DFT results

With r2SCAN+rVV10, we obtain for amorphous Hf51Al34Si15 oxide (remark: a learned potential made the glass) a harmonic heat capacity (500 K) of 0.452 J/(g K) and a harmonic heat capacity (600 K) of 0.473 J/(g K). With r2SCAN+rVV10, we obtain for (ZrO2)0.557(La2O3)0.139(Al2O3)0.127(HfO2)0.177 glass (remark: a learned potential made the glass) a harmonic heat capacity (100 K) of 0.164 J/(g K), a harmonic heat capacity (150 K) of 0.251 J/(g K), a harmonic heat capacity (200 K) of 0.319 J/(g K), a harmonic heat capacity (250 K) of 0.369 J/(g K), a harmonic heat capacity (300 K) of 0.406 J/(g K) and a harmonic heat capacity (400 K) of 0.453 J/(g K). With r2SCAN+rVV10, we obtain for (ZnO)0.56(GeO2)0.3(SnO2)0.14 glass (remark: a learned potential made the glass) a harmonic heat capacity (500 K) of 0.553 J/(g K) and a harmonic heat capacity (600 K) of 0.572 J/(g K). With r2SCAN+rVV10, we obtain for amorphous Sb30Ge26Se44 (remark: a learned potential made the glass) a harmonic heat capacity (500 K) of 0.272 J/(g K) and a harmonic heat capacity (600 K) of 0.274 J/(g K). With r2SCAN+rVV10, we obtain for Ge12Se88 glass (at.%) (remark: a learned potential made the glass) a harmonic heat capacity (100 K) of 0.224 J/(g K), a harmonic heat capacity (150 K) of 0.265 J/(g K), a harmonic heat capacity (200 K) of 0.285 J/(g K), a harmonic heat capacity (250 K) of 0.296 J/(g K), a harmonic heat capacity (300 K) of 0.303 J/(g K) and a harmonic heat capacity (400 K) of 0.310 J/(g K). Calculations on (La2O3)0.37(HfO2)0.63 glass with r2SCAN+rVV10 (remark: a learned potential made the glass) yield a harmonic heat capacity (500 K) of 0.339 J/(g K) and a harmonic heat capacity (600 K) of 0.347 J/(g K). With r2SCAN+rVV10, we obtain for Ge47Te23S30 glass (at.%) (remark: a learned potential made the glass) a harmonic heat capacity (100 K) of 0.224 J/(g K), a harmonic heat capacity (150 K) of 0.272 J/(g K), a harmonic heat capacity (200 K) of 0.297 J/(g K), a harmonic heat capacity (250 K) of 0.311 J/(g K), a harmonic heat capacity (300 K) of 0.319 J/(g K) and a harmonic heat capacity (400 K) of 0.329 J/(g K). Calculations on amorphous Si36N28C20H16 at 2.019 g/cm³ with r2SCAN+rVV10 (remark: a learned potential made the glass) yield a harmonic heat capacity (100 K) of 0.195 J/(g K), a harmonic heat capacity (150 K) of 0.362 J/(g K), a harmonic heat capacity (200 K) of 0.522 J/(g K), a harmonic heat capacity (250 K) of 0.664 J/(g K), a harmonic heat capacity (300 K) of 0.786 J/(g K) and a harmonic heat capacity (400 K) of 0.971 J/(g K). Calculations on Al0.56Si0.26Hf0.18O0.69N0.69 glass with r2SCAN+rVV10 (remark: a learned potential made the glass) yield a harmonic heat capacity (500 K) of 0.649 J/(g K) and a harmonic heat capacity (600 K) of 0.685 J/(g K). With r2SCAN+rVV10, we obtain for Ge37Te14Se49 glass (at.%) (remark: a learned potential made the glass) a harmonic heat capacity (500 K) of 0.293 J/(g K) and a harmonic heat capacity (600 K) of 0.295 J/(g K). With r2SCAN+rVV10, we obtain for amorphous Si35Al31B20P14 oxide (remark: a learned potential made the glass) a harmonic heat capacity (500 K) of 1.01 J/(g K) and a harmonic heat capacity (600 K) of 1.08 J/(g K). Calculations on As13Te15Se41S31 glass (at.%) with r2SCAN+rVV10 (remark: a learned potential made the glass) yield a harmonic heat capacity (500 K) of 0.341 J/(g K) and a harmonic heat capacity (600 K) of 0.344 J/(g K). With r2SCAN+rVV10, we obtain for amorphous C94H6 at 3.468 g/cm³ (remark: a learned potential made the glass; the glass is under strong stress) a harmonic heat capacity (500 K) of 1.15 J/(g K) and a harmonic heat capacity (600 K) of 1.36 J/(g K). With r2SCAN+rVV10, we obtain for amorphous Ge50Se38Te12 (remark: a learned potential made the glass) a harmonic heat capacity (500 K) of 0.301 J/(g K) and a harmonic heat capacity (600 K) of 0.302 J/(g K). Calculations on Ga11Ge31Te10Se48 glass (at.%) with r2SCAN+rVV10 (remark: a learned potential made the glass) yield a harmonic heat capacity (500 K) of 0.303 J/(g K) and a harmonic heat capacity (600 K) of 0.305 J/(g K). With r2SCAN+rVV10, we obtain for In2O3–SnO2 glass (35.1 mol% In2O3, 64.9 mol% SnO2) (remark: a learned potential made the glass) a harmonic heat capacity (500 K) of 0.426 J/(g K) and a harmonic heat capacity (600 K) of 0.439 J/(g K).